First-principles data

At the PET-MAD-S 1.6 (machine-learned potential) level, orthorhombic In4GaP4Bi (No. 44) shows a polycrystalline shear modulus in the Voigt-Reuss-Hill approximation of 25.13 GPa, a VRH Young's modulus of 66.14 GPa, a VRH Poisson's ratio of 0.316, a polycrystalline longitudinal sound velocity of 4.169 km/s, a v_t (polycrystal) of 2.164 km/s and a Debye temperature from elastic wave velocities of 241.3 K.
According to r²SCAN, trigonal tantalum niobium titanium nitride (TaNb3TiN5) (No. 156) has an E_f of -1.4 eV atom⁻¹.
According to HSE, tetragonal Y-Ru-Co compound Y4RuCo (No. 97) (in the Sc4RuCo lattice) has a DOS near E_F (about ±0.2 eV) of 0.794 states/eV per atom.
According to PET-MAD-S 1.6 (machine-learned potential), triclinic ordered CaBr3.5Cl0.5 (No. 1) has an average volume per atom of 31 Å^3/atom.
At the GGA-PBEsol level, tetragonal V-Ag compound VAg (No. 129) (remark: without LO-TO splitting) shows a top zone-centre optical mode of 305 cm^-1.
At the HSE level, rhombohedral Ba-Pd-Cu-Ga compound BaPdCuGa (No. 160) ((0001) in-plane biaxial strain of +3%) shows an average volume per atom of 25 Å^3/atom.
At the PET-OMAD-S+D3(BJ) (machine-learned potential) level, Sr4N2HBr (R-3m) shows a lowest q = 0 optical phonon frequency ν_opt (minus sign if imaginary) of 43.42 cm^-1.
According to PET-MAD-S 1.6 (machine-learned potential), orthorhombic rubidium lithium tantalum oxide (RbLiTa2O6) (No. 25) has a polycrystalline shear modulus in the Voigt-Reuss-Hill approximation of 83.92 GPa, a VRH Young's modulus of 211.0 GPa, a VRH Poisson's ratio of 0.257, a polycrystalline longitudinal sound velocity of 6.011 km/s, a v_t (polycrystal) of 3.436 km/s and a Debye temperature from elastic wave velocities of 485.2 K.